Simulation summary

When CoCuNb₂Sn₂ (space group P3m1, no. 156) is calculated with PET-OMat-S (machine-learned potential), the enthalpy of formation is -0.1 eV/atom.